First-principles data

Calculations on O_i near the SiO2/4H-SiC interface, polar (0001) and (000-1) faces (0.3 Å from interface 1 into the 4H-SiC, Si-face (0001) 4H-SiC in contact with SiO2, 1×C + 1×Si bonds for Q = 0, 4×Si bonds for Q = -2) with HSE06 hybrid DFT (remark: one site in one model; shallow levels aren't counted) yield a stable charge across the gap of 4H-SiC of 0.00 e.